DFT results

AlMn2Si2 [P-3m1] was studied in rMS-RPBEl (remark: not the ground state), where its volume equals 13.7 Å³ per atom.

Al2Li2Te3Se [C2] was studied in DFT-HSE06, where its volume equals 28.1 Å³ per atom.

YLuZrP3 [Cmcm] was studied in DFT-PBEsol (remark: doubtful: it relaxed to a cell whose proportions differ from the given one's by over 8%), where its volume equals 19.8 Å³ per atom.

TiWCoCu [Pmmm] was studied in HSEsol, where its volume equals 12.8 Å³ per atom.